Computed values

According to r²SCAN, NbRh5 (Cmmm) (biaxial ε_∥ = -1.2%, (001) plane) (remark: without LO-TO splitting) has a highest-frequency Γ mode without LO–TO splitting of 260 1/cm.
According to PBEsol+D3(BJ), CaIn3 (Pm-3m) (remark: without LO-TO splitting) has a highest-frequency Γ mode without LO–TO splitting of 206 1/cm.
According to r2SCAN+D3(BJ), ordered In0.25Ga0.75Te0.75Se0.25 (P3m1) (biaxial ε_∥ = -0.75%, (0001) plane) (remark: without LO-TO splitting) has a highest-frequency Γ mode without LO–TO splitting of 291 1/cm.
According to r²SCAN, Y2VBiO8 (I-4m2) (remark: without LO-TO splitting) has a highest-frequency Γ mode without LO–TO splitting of 878 1/cm.